Within r²SCAN + one-dimensional multiphonon theory with HSE06 coupling, C_i in monoclinic O2Zr (space group P2_1/c) (net spin 1 μB at charge -1 and 0 μB at charge -2, in a metastable form at charge -1) (remark: one charge is never the lowest (negative U); depends on where the coupling is taken; such values missed their lab check badly, and real capture can be far faster) is found to have a direct multiphonon capture cross-section at 300 K (electron capture at charge -1) of 1.6e-17 cm².

Within HSE06 + one-dimensional multiphonon theory, a Va_O-Mg_Zn pair in OZn (net spin 1 μB at charge +1 and 0 μB at charge 0) (remark: one charge is never the lowest (negative U); the pair isn't bound at some charges; near or past the s-wave limit, so it only shows fast capture; such values missed their lab check badly, and real capture can be far faster) is found to have a direct multiphonon capture cross-section at 300 K (electron capture at charge +1) of 4.2e-12 cm², a direct multiphonon capture cross-section at 150 K (electron capture at charge +1) of 1e-11 cm², a direct multiphonon capture cross-section at 450 K (electron capture at charge +1) of 2.4e-12 cm², a direct multiphonon capture coefficient at 300 K (electron capture at charge +1) of 0.00010 cm³/s and an activation energy of the capture cross-section near 300 K (electron capture at charge +1) of -0.04 eV.

A Va_Ga-Mg_Ga pair in GaN (net spin 2 μB at charge -2 and 1 μB at charge -3) was studied in DD-r²SCAN + one-dimensional multiphonon theory with HSE06 coupling (remark: the pair isn't bound at some charges; such values missed their lab check badly, and real capture can be far faster), where its direct multiphonon capture cross-section at 300 K (electron capture at charge -2) equals 3.3e-21 cm².

A La_Hf-C_O pair in baddeleyite-type HfO2 (on the O site with 3 Hf neighbours at a mean 2.08 Å, net spin 2 μB at charge +1 and 1 μB at charge 0, in a metastable form at charge 0) was studied in r²SCAN + one-dimensional multiphonon theory with HSE06 coupling (remark: it has rearranged away from the named sites; one charge is never the lowest (negative U); the host also self-traps holes; from an extrapolated curve; such values missed their lab check badly, and real capture can be far faster), where its direct multiphonon capture cross-section at 300 K (hole capture at charge 0) equals 2.7e-18 cm².

Within HISS + one-dimensional multiphonon theory with HSE06 coupling, Zn_Ga in monoclinic Ga2O3 (on the Ga site with 4 O neighbours at a mean 1.84 Å, net spin 2 μB at charge +1 and 1 μB at charge 0, in a metastable form at charge 0) (remark: the host also self-traps holes; such values missed their lab check badly, and real capture can be far faster) is found to have a direct multiphonon capture cross-section at 300 K (hole capture at charge 0) of 5.3e-15 cm².

Within HISS + one-dimensional multiphonon theory with HSE06 coupling, Tc_Al in alpha-Al2O3 (space group R-3c) (net spin 2 μB at charge 0 and 1 μB at charge -1) (remark: such values missed their lab check badly, and real capture can be far faster) is found to have a direct multiphonon capture cross-section at 300 K (electron capture at charge 0) of 7e-24 cm².

Within r²SCAN + one-dimensional multiphonon theory with HSE06 coupling, a Va_O-La_Zr pair in ordered Hf0.5Zr0.5O2 (space group Pc) (on the O site with 1 Hf + 2 Zr neighbours at a mean 2.11 Å, net spin 0 μB at charge -1 and 1 μB at charge -2) (remark: one charge is never the lowest (negative U); from an extrapolated curve; such values missed their lab check badly, and real capture can be far faster) is found to have a direct multiphonon capture cross-section at 300 K (electron capture at charge -1) of 1.6e-19 cm².

Within HSE06 + one-dimensional multiphonon theory, B on Ge's site next to S on Ge's site in diamond-cubic Ge (space group Fd-3m) (net spin 0 μB at charge +1 and 1 μB at charge 0) (remark: such values missed their lab check badly, and real capture can be far faster) is found to have a direct multiphonon capture cross-section at 300 K (hole capture at charge 0) of 3.8e-15 cm², a direct multiphonon capture cross-section at 150 K (hole capture at charge 0) of 3.6e-15 cm², a direct multiphonon capture cross-section at 450 K (hole capture at charge 0) of 3.3e-15 cm², a direct multiphonon capture coefficient at 300 K (hole capture at charge 0) of 7.2e-08 cm³/s and an activation energy of the capture cross-section near 300 K (hole capture at charge 0) of -0.01 eV.

A Sc_Si-O_C pair in 4H-CSi (on the hexagonal site of C and the quasi-cubic site of Si, net spin 0 μB at charge +1 and 1 μB at charge 0) was studied in HSE06 + one-dimensional multiphonon theory (remark: the carrier changes its orbital on the way; from an extrapolated curve; near or past the s-wave limit, so it only shows fast capture; such values missed their lab check badly, and real capture can be far faster), where its direct multiphonon capture cross-section at 300 K (electron capture at charge +1) equals 1.1e-13 cm², its direct multiphonon capture cross-section at 150 K (electron capture at charge +1) equals 2.1e-13 cm², its direct multiphonon capture cross-section at 450 K (electron capture at charge +1) equals 7.2e-14 cm², its direct multiphonon capture coefficient at 300 K (electron capture at charge +1) equals 2.1e-06 cm³/s and its activation energy of the capture cross-section near 300 K (electron capture at charge +1) equals -0.03 eV.

A Li_i-Mg_Si pair in α-quartz O2Si (net spin 2 μB at charge +1 and 1 μB at charge 0) was studied in HSE06 + one-dimensional multiphonon theory (remark: the spin is unsure; the carrier changes its orbital on the way; from an extrapolated curve; such values missed their lab check badly, and real capture can be far faster), where its direct multiphonon capture cross-section at 300 K (hole capture at charge 0) equals 9.3e-15 cm², its direct multiphonon capture cross-section at 150 K (hole capture at charge 0) equals 1.4e-14 cm², its direct multiphonon capture cross-section at 450 K (hole capture at charge 0) equals 7e-15 cm², its direct multiphonon capture coefficient at 300 K (hole capture at charge 0) equals 5.3e-08 cm³/s and its activation energy of the capture cross-section near 300 K (hole capture at charge 0) equals -0.02 eV.

Within HSE06 + one-dimensional multiphonon theory, an O_i-Va_Si pair in zinc-blende Si0.5Ge0.5 (space group F-43m) (an ordered alloy, net spin 1 μB at charge -1 and 0 μB at charge -2) (remark: the same atoms are lower as another defect; such values missed their lab check badly, and real capture can be far faster) is found to have a direct multiphonon capture cross-section at 300 K (electron capture at charge -1) of 2.4e-16 cm², a direct multiphonon capture cross-section at 150 K (electron capture at charge -1) of 9.8e-17 cm², a direct multiphonon capture cross-section at 450 K (electron capture at charge -1) of 3.2e-16 cm², a direct multiphonon capture coefficient at 300 K (electron capture at charge -1) of 4.9e-09 cm³/s and an activation energy of the capture cross-section near 300 K (electron capture at charge -1) of 0.02 eV.

Va_Si in O4SiZr (space group I4_1/amd) (net spin 1 μB at charge -1 and 0 μB at charge -2, in a metastable form at charge -2) was studied in r²SCAN + one-dimensional multiphonon theory with HSE06 coupling (remark: one charge is never the lowest (negative U); one vibration describes it poorly; other routes probably dominate; such values missed their lab check badly, and real capture can be far faster), where its direct multiphonon capture cross-section at 300 K (hole capture at charge -2) equals 2.1e-17 cm².

Ga_P in GaP (net spin 1 μB at charge -1 and 0 μB at charge -2) was studied in r²SCAN + one-dimensional multiphonon theory with HSE06 coupling (remark: other routes probably dominate; such values missed their lab check badly, and real capture can be far faster), where its direct multiphonon capture cross-section at 300 K (electron capture at charge -1) equals 2.8e-22 cm².

Within DD-r²SCAN + one-dimensional multiphonon theory with HSE06 coupling, a N_Si-C_Si pair in Si (net spin 1 μB at charge 0 and 0 μB at charge -1) (remark: other routes probably dominate; such values missed their lab check badly, and real capture can be far faster) is found to have a direct multiphonon capture cross-section at 300 K (electron capture at charge 0) of 3.5e-19 cm².

A Va_Ga-Sn_Ga pair in GaInO4Zn (space group P2/m) (with its cations ordered, net spin 1 μB at charge -1 and 0 μB at charge -2) was studied in r²SCAN + one-dimensional multiphonon theory with HSE06 coupling (remark: one charge is never the lowest (negative U); from an extrapolated curve; near or past the s-wave limit, so it only shows fast capture; such values missed their lab check badly, and real capture can be far faster), where its direct multiphonon capture cross-section at 300 K (hole capture at charge -2) equals 2.9e-14 cm².

Within DD-r²SCAN + one-dimensional multiphonon theory with HSE06 coupling, a H_i-As_Ga pair in AsGa (net spin 0 μB at charge +1 and 1 μB at charge 0, in a metastable form at charge +1) (remark: one charge is never the lowest (negative U); other routes probably dominate; such values missed their lab check badly, and real capture can be far faster) is found to have a direct multiphonon capture cross-section at 300 K (hole capture at charge 0) of 1.3e-23 cm².

N_O in rutile O2Sn (net spin 1 μB at charge 0 and 0 μB at charge -1) was studied in DD-r²SCAN + one-dimensional multiphonon theory with HSE06 coupling (remark: other routes probably dominate; such values missed their lab check badly, and real capture can be far faster), where its direct multiphonon capture cross-section at 300 K (hole capture at charge -1) equals 1.2e-23 cm².

Within HISS + one-dimensional multiphonon theory with HSE06 coupling, a Va_In-F_O pair in bixbyite In2O3 (on the In site with 6 O neighbours at a mean 2.19 Å, net spin 2 μB at charge +2 and 1 μB at charge +1) (remark: the same atoms are lower as another defect; the host also self-traps holes; the repulsion is overstated; such values missed their lab check badly, and real capture can be far faster) is found to have a direct multiphonon capture cross-section at 300 K (hole capture at charge +1) of 4.3e-21 cm².

Sb_La in hexagonal La2O3 (net spin 1 μB at charge +1 and 0 μB at charge 0) was studied in r²SCAN + one-dimensional multiphonon theory with HSE06 coupling (remark: one charge is never the lowest (negative U); the host also self-traps holes; from an extrapolated curve; near or past the s-wave limit, so it only shows fast capture; depends on where the coupling is taken; such values missed their lab check badly, and real capture can be far faster), where its direct multiphonon capture cross-section at 300 K (hole capture at charge 0) equals 2e-14 cm².

Within DD-r²SCAN + one-dimensional multiphonon theory with HSE06 coupling, a Va_Al-S_N pair in AlN (net spin 3 μB at charge +1 and 2 μB at charge 0) (remark: the spin is unsure; such values missed their lab check badly, and real capture can be far faster) is found to have a direct multiphonon capture cross-section at 300 K (hole capture at charge 0) of 2.2e-18 cm².

Ru on Ti's site in tetragonal SrTiO3 (space group I4/mcm) (net spin 1 μB at charge -1 and 0 μB at charge -2) was studied in r²SCAN + one-dimensional multiphonon theory with HSE06 coupling (remark: the carrier changes its orbital on the way; depends on the cell's size; may include a distortion of the host itself; from an extrapolated curve; other routes probably dominate; such values missed their lab check badly, and real capture can be far faster), where its direct multiphonon capture cross-section at 300 K (hole capture at charge -2) equals 2.3e-22 cm².

Rh_Ge in rutile GeO2 (net spin 2 μB at charge +1 and 1 μB at charge 0) was studied in HISS + one-dimensional multiphonon theory with HSE06 coupling (remark: other routes probably dominate; such values missed their lab check badly, and real capture can be far faster), where its direct multiphonon capture cross-section at 300 K (hole capture at charge 0) equals 5.3e-20 cm².

Within r²SCAN + one-dimensional multiphonon theory with HSE06 coupling, a H_i-C_i pair in cubic diamond (C) (net spin 0 μB at charge +1 and 1 μB at charge 0) (remark: other routes probably dominate; such values missed their lab check badly, and real capture can be far faster) is found to have a direct multiphonon capture cross-section at 300 K (hole capture at charge 0) of 2.6e-18 cm².